First-principles data

1. 3C-SiC (F-43m), Co on Si's site, net spin 3 μB at charge 0 and 4 μB at charge -1, in a metastable form at charge 0: HISS + one-dimensional multiphonon theory with HSE06 coupling (remark: the spin is unsure; from an extrapolated curve; other routes probably dominate; such values missed their lab check badly, and real capture can be far faster) hole capture cross-section σp at 300 K via direct multiphonon emission, defect charge q = -1 before capture 4.1e-17 cm²
2. bare Ge(100), with buckled dimers (p(2×2)), gain peak (mostly the umbrella of CH3 bonded to Si) in the infrared difference spectrum (after less before, reacting groups only, field normal to the surface, 20 cm-1 line width) of the step SiMe3(NMe2) → SiMe3* + NMe2*, 1.3 nm² cell: r²SCAN+rVV10 (remark: not checked against measurements; the product may have lower forms) IR intensity gain per cell, expressed as a single line of equal peak height 5.9 km/mol
3. Y3Al5O12 garnet, point defect Li_i: hybrid DFT (HSE06) (remark: a lower state may be missing; this method missed its lab check on levels) zero-phonon line for hole capture in charge state 0 6.04 eV, lattice reorganization energy λ (h⁺ capture, initial q = 0) 1.00 eV, mean phonon energy of the q → q + 1 hole-capture transition with q = 0 63 meV, lower limit on the Huang–Rhys factor for hole capture by a center of charge 0 15.8, classical barrier ΔEb for non-radiative hole capture in the 0 charge state 6.38 eV, luminescence peak if a centre of charge 0 captures a hole radiatively 5.04 eV
4. the aqueous conversion of [Au(SO4)(OH)(H2O)2] (square planar, singlet, ligand bound by 1 sulfuryl O) to [Au(HSO4)(OH)2(H2O)] (square planar, singlet, ligand bound by 1 sulfuryl O, protonated at sulfuryl O), balanced by liquid water; ligand, in any protonation state: sulfate: r²SCAN-D4/SMD//B3LYP-D4 with no outer waters (remark: not checked against measurements) ΔG°(25 °C) -1.3 kJ/mol
5. the reaction RhCl(CO)2* → RhCl(CO)* + CO* on Rh(211) precovered with 7.5 CO per nm², 1.07 nm² cell: rev-vdW-DF2 (remark: this method missed its lab check on clean surfaces' barriers; the saddle has no imaginary mode on a rigid slab; the saddle is mainly another motion than the bond's breaking) activation barrier relative to the adsorbed reactant 0.08 eV, transition-state energy relative to that on the clean surface, both referenced to the gas phase 0.93 eV
6. C diffusion along the Σ11 (332)[1-10] symmetric tilt grain boundary in bcc Mo: RPBE (remark: the same calculation in r2SCAN missed its lab check) relative energy of substitutional C, referenced to the most stable C state there 2.07 eV, excess energy of C on an interstitial site over the most favorable C configuration there 0.00 eV
7. orthorhombic Si2N2O (No. 36), Al_Si-Va_O associate, charge -1, C1 symmetry, local vibrational mode: the highest of 2, mostly of atoms other than the defect's Al, in a phonon gap: HSE06 at r²SCAN's lattice (remark: its lab check passed, but had no case like this) harmonic frequency 870 cm⁻¹
8. GaN, point defect Au_i, charge 0, spin 1/2, about C1 symmetry, nucleus: Au with 2 N at 1.99 to 2.04 Å and 5 Ga at 2.29 to 2.69 Å, part of the defect, 2.29 Å from the atom with the most spin: PBEsol on HSE06 geometries (remark: transition-metal guests' couplings missed their lab check) ¹⁹⁷Au Fermi contact term a_iso 19.0 MHz, dipolar part T of the ¹⁹⁷Au hyperfine coupling (A∥ = a_iso + 2T) 0.70 MHz